First-principles data

AlBN2 in Cm (+4.5% uniaxial strain along [010]) was studied in PBEsol, where its energy relative to the unstrained structure equals 33.46 meV atom⁻¹ and its uniaxial normal stress (compression negative) equals 26.43 GPa.
Within PET-OMat-S (machine-learned potential), MgAlPO₅ in No. 14 (shear strain of +2.25% between the [010] and [001] directions) is found to have an energy relative to the unstrained structure of 0.938 meV atom⁻¹ and a shear component of the stress tensor of 1.022 GPa.